Computed values

formula	space group	method	mean atomic volume [A^3/atom]
YGaB2O6	R-3	SevenNet-0 (machine-learned potential)	10.5
CsRb2ReO4	I-4	r2SCAN	22.1